First-principles data

Within PBEsol, vanadium incorporated on the Zr sublattice in a sheet of S₂Zr (6.25% V doping) is found to have an electron affinity of 5.82 eV.
Within SCAN+rVV10, a (010) slab of LaPTe (~8 Å thick, indexed on the ordered crystal's axes) is found to have an electron affinity of 4.25 eV.
Within HSE12s+SOC, the (11-20) surface of In2Ga3PSb4 [R3m] (6.5 Å film) is found to have an electron affinity of 4.48 eV.
A (11-20) slab of CuO₂Sc (approx. thickness 10 Å, In instead of the outermost Sc) was studied in PBEsol, where its electron affinity equals 3.56 eV.
Within r2SCAN, the (100) surface of InGaAs2 [P-4m2] (14.5 Å film) is found to have an electron affinity of 4.14 eV.
The (110) surface plane of Ga₂SSi [I-42d, no. 122] (film 9.8 angstroms in thickness) was studied in HSE06, where its electron affinity equals 4.08 eV.
Within TASK, the (100) surface of AuAsO4 [I-4] (15.1 Å film) is found to have an electron affinity of 5.97 eV.
Within PBEsol, the (010) surface plane of Cd₅Se₃Te₂ [R3m, no. 160] (film 4.4 angstroms in thickness) is found to have an electron affinity of 3.66 eV.